{"compound": "Ruddlesden–Popper bilayer strontium ruthenate", "space_group": "I4/mmm, no. 139", "system": "-1.6% (001) biaxial strain", "method": "DFT-r2SCAN", "DOS within ~0.4 eV of E_F [states/eV per atom]": 0.251, "spin polarization around the Fermi energy [%]": -77.48, "maximum local spin moment [μ_B]": 1.423, "strain-induced change in total energy [meV per atom]": 8.265, "mean in-plane stress (negative in compression) [GPa]": -5.756}
{"compound": "orthorhombic Ta6MoW4Cu", "space_group": "Imm2, no. 44", "method": "DFT-PBEsol", "DOS within ~0.4 eV of E_F [states/eV per atom]": 0.723}
{"compound": "tetragonal MnIr4Ge6", "space_group": "I-42m, no. 121", "system": "cell parameters taken from MnCo4Ge6", "method": "GAM", "DOS within ~0.4 eV of E_F [states/eV per atom]": 0.203, "spin polarization around the Fermi energy [%]": -26.72, "maximum local spin moment [μ_B]": 4.166}
{"compound": "ZrTi4Se10", "space_group": "P-3m1", "method": "optB86b-vdW", "DOS within ~0.4 eV of E_F [states/eV per atom]": 0.380}
{"compound": "YTaN2", "space_group": "P3m1", "system": "P3m1 order with 12% unlike pairs", "method": "DFT-PBEsol", "DOS within ~0.4 eV of E_F [states/eV per atom]": 0.293, "energy per atom referenced to the P63/mmc atomic arrangement [meV per atom]": 253.5}
{"compound": "TaMo2Si3C6", "space_group": "P3m1", "method": "DFT-r2SCAN", "DOS within ~0.4 eV of E_F [states/eV per atom]": 0.301}
{"compound": "tetragonal Y2PtAuGa4Al8", "space_group": "I4/mmm, no. 139", "method": "DFT-PBEsol", "remark": "doubtful", "DOS within ~0.4 eV of E_F [states/eV per atom]": 0.223}
{"compound": "monoclinic HfTa2W8", "space_group": "C2/m, no. 12", "method": "vdW-DF-cx", "DOS within ~0.4 eV of E_F [states/eV per atom]": 0.523}
{"compound": "tetragonal Zr4NiGa", "space_group": "P4/mcc, no. 124", "method": "DFT-PBEsol", "DOS within ~0.4 eV of E_F [states/eV per atom]": 1.222}
{"compound": "trigonal In3NAs2", "space_group": "P3m1, no. 156", "system": "at 2 GPa", "method": "DFT (LDA)", "DOS within ~0.4 eV of E_F [states/eV per atom]": 0.123}
{"compound": "rhombohedral PbCd6S3Se4", "space_group": "R3m, no. 160", "method": "DFT-PBEsol", "remark": "doubtful", "DOS within ~0.4 eV of E_F [states/eV per atom]": 0.183}
{"compound": "triclinic Hf4NbVSe6Te6", "space_group": "P1, no. 1", "method": "r2SCAN+rVV10", "DOS within ~0.4 eV of E_F [states/eV per atom]": 0.293, "spin polarization around the Fermi energy [%]": 33.28, "maximum local spin moment [μ_B]": 1.968}